DFT results

DFT (PBEsol) run on tetragonal SrZn3In (I4mm, tetragonal) finished: crystallographic density Dx = 6.172 g cm⁻³, mean nearest-neighbour (NN) spacing = 2.733 angstrom, a = 4.423 angstrom, cell parameter along the c axis = 10.96 angstrom, ⟨dNN⟩ (Sr site, 18-fold coordination) = 3.539 angstrom
optB88-vdW run on rhombohedral PbAs2Te4 (R-3m, rhombohedral) finished: bulk elastic modulus = 36 GPa
DFT (r2SCAN) run on InAl2AsSb2 (P3m1) (remark: doubtful: the gap is so narrow that the bands may be inverted) finished: mh* (harmonic average over directions) = 0.137 m_e
DFT-LDA run on SnIn4Te7 (P-3m1) finished: volume = 28.9 Å³ per atom